Simulation summary

Q: What does transition-state theory on RPBE//r2SCAN+rVV10 give for the reaction O-H* + O-AlMe2* → (O)2AlMe* + CH4 (later ligand exchange; following O-H* + AlMe3 → O-AlMe2* + CH4; the grafted Al is bonded to one O and one OH of the surface) on a-Ta2O5 with 4.7 OH/nm² (1.27 nm² supercell) (remark: r2SCAN+rVV10 missed its lab check on barriers; one patch of a glass that a learned potential made)?
A: The log10 of the rate constant in s⁻¹ at 100 °C is -0.5, the log10 of the rate constant in s⁻¹ at 200 °C is 2.2, the log10 of the rate constant in s⁻¹ at 300 °C is 3.9 and the log10 of the rate constant in s⁻¹ at 400 °C is 5.1.

Task: estimate the r2SCAN meta-GGA result for an O atom (bonded to 1 Ga and 3 Zn; 3.64 Å from the defect) at interstitial H (charge -1; as a hydroxyl; nearest metals Ga at 2.3 Å, Zn at 2.3 Å, Zn at 2.6 Å, Zn at 2.7 Å and Zn at 2.8 Å) in In-Ga-Zn oxide (amorphous, 1:3:6 metal atomic ratio) (remark: such values missed their lab check; a learned potential made the glass; metals trap two of the electrons, and in HSE06 such forms are almost never as stable as charge +1).
Answer: C_Q(¹⁷O) 1.77 MHz and asymmetry ηQ of the quadrupole coupling tensor 0.88

Q: What does PBEsol on HSE06 geometries give for F on O's site next to Ti on Zr's site in monoclinic ZrO2 (space group P21/c) (charge 0, spin 1/2, on the O site with 3 Zr at a mean 2.09 Å, about C1 symmetry, nucleus: Zr with 7 O at 2.06 to 2.29 Å, 3.38 Å from the atom with the most spin) (remark: hardly checked against measurements for such a metal; the isotropic part is numerically unsure by about 3 MHz; the isotropic part lacks core polarization)?
A: The ⁹¹Zr isotropic hyperfine coupling constant is -5.70 MHz.

Q: What does DD-PBE0 on HSE06 geometries give for Ti on Hf's site next to a vacancy of O in HfO2 (space group Pca21) (charge +1, spin 1/2, on the O site with 4 Hf at a mean 2.18 Å, about C1 symmetry, nucleus: O with 3 Hf at 2.03 to 2.13 Å, 2.99 Å from the atom with the most spin) (remark: the electron may be partly the host's own)?
A: The ¹⁷O hyperfine coupling (Axx + Ayy + Azz)/3 is -3.16 MHz, the electron–nuclear dipolar coupling constant T for ¹⁷O (A∥ = A_iso + 2T) is -0.81 MHz, the ¹⁷O quadrupole coupling constant is 1.69 MHz and the spin density integrated over the atom's Voronoi cell is 0.006 electrons.

Task: estimate the HISS + transition-state theory with r2SCAN prefactors result for H in an interstitial position in amorphous In-Ga-Sn-Zn oxide (In:Ga:Sn:Zn = 2:1:1:2) (averaged over sites) (remark: a learned potential made the glass; not checked against measurements; in r2SCAN it would probably ionise first at some sites).
Answer: common logarithm of the jump frequency in s⁻¹ for the lowest-barrier H migration step among metal cations, charge state -1, at 100 °C -1.0, common logarithm of the jump frequency in s⁻¹ for the lowest-barrier H migration step among metal cations, charge state -1, at 250 °C 3.1 and common logarithm of the jump frequency in s⁻¹ for the lowest-barrier H migration step among metal cations, charge state -1, at 400 °C 5.4

Task: estimate the rev-vdW-DF2 result for the band of the O-H stretch of OH bonded to Ga (one mode per cell) at the reacting site before the step O-ZrCl3* + H2O → O-ZrCl2(OH)* + HCl (earlier: ZrCl4 binds at O-H and loses Cl as HCl) on amorphous InGaZnO4 with a surface OH density of 6.9 nm⁻² (1.2 nm² surface cell) (remark: one small patch, and a learned potential made the glass; other bonds also changed, which the equation doesn't show).
Answer: average bond length for the stretching mode 0.974 angstrom

Q: What does binary-encounter-Bethe (BEB) theory on G0W0 levels//ωB97X-D3(BJ) give for gaseous GeH2(NMe2) (name: (dimethylamido)dihydridogermanium) (remark: not checked against measurements)?
A: The σ_ion (total, electron impact, 8 eV) is 0.0843 Å², the σ_ion (total, electron impact, 10 eV) is 0.508 Å², the σ_ion (total, electron impact, 12 eV) is 1.11 Å², the σ_ion (total, electron impact, 15 eV) is 2.58 Å², the σ_ion (total, electron impact, 20 eV) is 5.58 Å² and the σ_ion (total, electron impact, 30 eV) is 9.75 Å².

Q: What does rev-vdW-DF2 give for the band of the O-H stretch of hydrogen-bonded OH bonded to Si (2 modes per cell) at the reacting site after the step O-MoCl4* + N2H4 → O-MoCl3(NHNH2)* + HCl (earlier: MoCl5 binds at O-H and loses Cl as HCl) on α-cristobalite SiO2(101) with 4.9 single silanols per nm² (1.6 nm² cell) (remark: not checked against measurements; the product may have lower forms)?
A: The infrared intensity I⊥ (per cell, field perpendicular to the surface plane) is 300 km/mol.

Q: What does r2SCAN on r2SCAN+rVV10 geometries give for V-substituted 2H-MoS2 (P63/mmc, 3.12% of Mo replaced, N_V = 5.8×10²⁰ cm⁻³) (bulk layered structure, periodically repeated neutral impurities, r2SCAN+rVV10 lattice of the pure host, spin-orbit coupling not included) (remark: the same calculation in HSE06 missed its lab check)?
A: The computed ΔEg on doping (host-like band edges) is -0.038 eV.

Q: What does TASK on r2SCAN geometries give for ZnTe (F-43m) at 6.25% Cu occupancy of the Zn site (1.1×10²¹ Cu atoms per cm³) (periodic impurity array (q = 0), undoped r2SCAN+rVV10 latt. params., w/o SOC) (remark: the same calculation in HSE06 missed its lab check; the mass is rough, as the band is strongly mixed)?
A: The optical effective mass of the valence-band holes is 0.589 m_0 and the ωp (unscreened) is 1.61 eV.

Task: estimate the DD-PBE0 on HSE06 geometries result for Tc at the Al position in wurtzite aluminum nitride (space group P63mc, No. 186) (charge -2, spin 2, about Cs symmetry, nucleus: N with 4 Al at 1.87 to 1.91 Å, 3.4 Å from the atom with the most spin, mean of 2 alike).
Answer: a_iso(¹⁴N) 2.68 MHz, ¹⁴N anisotropic hyperfine constant b (A∥ = a + 2b) 0.37 MHz, ¹⁴N nuclear quadrupole coupling constant -0.06 MHz and spin density integrated over the atom's Voronoi cell 0.033 electrons

Q: What does DD-r2SCAN give for Hg at the Mg position in B1 magnesium oxide (total magnetic moment 1 μB for q = -1 and 0 μB for q = -2) (remark: such barriers missed their lab check, and real ones can be far lower)?
A: The classical electron trapping barrier from configuration-coordinate potential energy curves, defect charge -1 before capture is 0.03 eV and the Marcus barrier for electron capture in charge state -1 is 0.02 eV.

Task: estimate the RPBE//r2SCAN+rVV10 result for the reaction AsH2C(CH3)3(g) → AsHC(CH3)3* + H* (dissociative adsorption; AsHC(CH3)3 goes to the Ge atom and H to the Sn atom) at the two atoms of one dimer (bare Ge and bare Sn) on clean Ge(001)-2×1 (2.56 nm² cell) (remark: r2SCAN+rVV10 missed its lab check on barriers).
Answer: ΔE‡ (from the adsorbed state) 0.89 eV, relative energy of the transition state (zero = separated reactants) 0.59 eV and Ea,rev 0.83 eV

Q: What does harmonic transition-state theory on rev-vdW-DF2 give for the reaction HCOOH* → COOH* + H* on Mo(110) precovered with 2.7 N(CH3)2 per nm² (1.12 nm² cell) (remark: this method missed its lab check on clean surfaces' barriers)?
A: The log10 k_fwd (s⁻¹) at 200 °C is 11.2, the log10 k_fwd (s⁻¹) at 300 °C is 11.6, the log10 k_fwd (s⁻¹) at 400 °C is 11.9 and the log10 of the site-normalized backward rate constant in s⁻¹ at unit coverages, 300 °C is 4.1.

Task: estimate the HSE06 on r2SCAN+rVV10 geometries result for non-polar orthorhombic (Pbcn) HfO2 with Ga on 9.38% of the cation sites and V on 9.38% of the cation sites (stress-free, one quasi-random Hf26Ga3V3O64 cell) (remark: not checked against measurements).
Answer: highest occupied level relative to that of the polar Pca2_1 phase, aligned at the anions -0.16 eV and anion-aligned conduction band edge, with the polar Pca21 phase's conduction band edge as zero 0.23 eV

Q: What does ωB97M-V/SMD//B3LYP-D4 with 12 explicit outer waters give for aqueous [Hf(C5HF6O2)(OH)3(H2O)] (octahedral, singlet, ligand bound by 2 carbonyl O; ligand, in any protonation state: hexafluoroacetylacetonate)?
A: The combined IAO charge of all outer-sphere H2O molecules is 0.10 e.

Task: estimate the RPBE-D3(0) on r2SCAN+rVV10 geometries result for a single HF molecule on free-standing 1H-MoS2 monolayer with a nearest top-bottom pair of S vacancies (dissociated, chemisorbed) (remark: one such state, which may not be the lowest).
Answer: net magnetic moment 2 μ_B

Q: What does ωB97M-V//ωB97X-D3(BJ) give for gaseous PdCp2 (name: bis(cyclopentadienyl)palladium) (remark: not checked against measurements; a ground state's spin is unsure)?
A: The ionisation energy (vertical) is 6.31 eV, the EA_vert is 0.72 eV and the AEA (anion rearranges) is 1.42 eV.

Q: What does DD-PBE0 on HSE06 geometries give for the Y-Al pair (Y_Zr–Al_Si) in zirconium silicate (space group I41/amd, No. 141) (charge -1, spin 1/2, about Cs symmetry, nucleus: Y with 8 O at 2.18 to 2.41 Å, part of the defect, 2.3 Å from the atom with the most spin)?
A: The spin density integrated over the atom's Voronoi cell is -0.004 electrons.

Q: What does harmonic transition-state theory on rev-vdW-DF2 give for the reaction Rh(EtCp)(cod)* → Rh(cyclo[CCH2CH2CHCHCH2CH2CH])(EtCp)* + H* on Rh(100) (cod: 1,5-cyclooctadiene) (remark: this method missed its lab check on barriers; an adsorbed state has a lower form, perhaps behind a barrier; the path may rise further; only an estimate, as no saddle converged; further bonds break past the saddle)?
A: The log10 k_fwd (s⁻¹) at 200 °C is 11.2, the log10 k_fwd (s⁻¹) at 300 °C is 11.4 and the log10 k_fwd (s⁻¹) at 400 °C is 11.5.

Task: estimate the r2SCAN meta-GGA result for a Zn atom (bonded to 4 O; 3.61 Å from the defect) (the lower in coupling of 2 such) at an O vacancy holding one H (charge -1; as H on metal; the missing O was bonded to 4 Zn; nearest metals Zn at 1.9 Å, Zn at 2.0 Å, Zn at 2.1 Å, Zn at 2.2 Å and Zn at 3.4 Å) in amorphous Ga-Zn oxide (Ga:Zn = 1:5) (remark: such values missed their lab check; a learned potential made the glass; it may ionize in a larger cell; metals trap two of the electrons, and in HSE06 such forms are almost never as stable as charge +1).
Answer: ⁶⁷Zn quadrupole coupling constant (C_Q) 18.2 MHz and asymmetry ηQ of the quadrupole coupling tensor 0.77

Q: What does HSE06 hybrid DFT give for V_Si near the SiO2/Si0.75Ge0.25(001) interface (Si0.75Ge0.25 pseudomorphic to Si) (Si0.75Ge0.25 side, 2.2 Å from interface 1, Ge_1Si_3 site, EF at Si0.75Ge0.25 VBM, Si chemical potential from Si) (remark: one site in one model; includes a wider rearrangement of the stack; not checked against measurements)?
A: The formation energy for a defect charge of 0 is 1.90 eV.

Q: What does rev-vdW-DF2 give for interstitial H in the subsurface of Al-terminated Al3Ti(110) (H: 1.4 at./nm², strongest-binding site 2.15–5 Å deep) (remark: this method missed its lab check on pure metals)?
A: The hydrogen absorption energy E_abs referenced to gas-phase 1/2 H2 (negative values are exothermic) is 0.08 eV and the relative energy vs. surface H is 0.23 eV.

Task: estimate the r2SCAN+rVV10 result for antiferroelectric orthorhombic (Pbca) Hf0.5Zr0.5O2 doped with carbon at 3.12% of the anion sites and compensated by vacancies at 3.12% of the oxygen sites (zero stress, one Hf16Zr16C2O60 special quasirandom structure (SQS)) (remark: not checked against measurements).
Answer: smallest pseudocubic lattice constant 5.044 angstrom, middle pseudocubic lattice parameter 5.090 angstrom and largest pseudocubic lattice parameter 5.218 angstrom